Compound & Case & Functional & Remark & d$_{min}$(Si–Rh), adsorbate Si to surface Rh [angstrom] & d$_{min}$(H–Rh), adsorbate H to surface Rh [angstrom] & Longest Si-H bond length in the adsorbate [angstrom] \\
\hline
SiH$_{3}$ on Si-precovered Rh(211) (3.7 Si/nm²) & surface cell area 1.07 nm² & rev-vdW-DF2 & an adsorbed state may be short-lived & 2.29 & 1.65 & 1.84 \\